(110)-oriented GaPO4 surface (No. 20), slab thickness = 9.9 Å; HSE06@PBE; valence band maximum below the vacuum level: 9.46 eV
(110)-oriented NbTaC2 surface (No. 123), slab thickness = 8.9 Å; DFT-PBEsol; workfunction: 3.60 eV
GaAl5Sb6 (P3m1), neutral Sb interstitial, 36-atom cell; DFT-PBE (remark: doubtful); total spin magnetic moment of the cell: 0.334 Bohr magnetons; maximum spin magnetic moment on a single atom: 0.042 Bohr magnetons
(100)-oriented rutile VO2 surface (No. 136), slab thickness = 11.3 Å; PET-OMat-S (machine-learned potential); surface energy per unit area: 1.03 J/m2
Hf5Ga3 (P63/mcm), Nb substituting for Hf (15-fold site), 5% Nb; DFT-PBE; electronic DOS in a window of about ±0.4 eV centered on the Fermi energy: 0.697 states/eV per atom
(100)-oriented AuScGe surface (No. 129), slab thickness = 11.9 Å; DFT-PBE; surface energy per unit area: 0.74 J/m2
ZnO, film with its surfaces parallel to the (100) planes, slab thickness of about 11 Å; HSEsol; CBM depth below vacuum: 4.16 eV
(111)-oriented Ru3Cu surface (No. 221), slab thickness = 8.6 Å; DFT-r2SCAN; magnetization M: 0.61 μ_B/atom
BiSbSeTe2 (No. 160), ultrathin sheet, 2-layer slab; revPBE+D3(BJ) (remark: doubtful); valence band maximum below the vacuum level: 4.72 eV
Bi2Sb4Se2Te7 (Cm); PBE+D3(BJ); ΔH_f: -0.19 eV atom⁻¹
(11-20)-oriented GaIn2Sb3 surface (No. 156), slab thickness = 9.0 Å; AM05; CBM depth below vacuum: 3.66 eV
AlInPAs (No. 25), in-plane biaxial strain of -1.5%, (001)-oriented, i.e. {001} in the tetragonal setting; DFT-PBE; lattice parameter along the a axis: 4.044 Å; unit-cell edge length b: 4.072 Å; lattice parameter c: 5.931 Å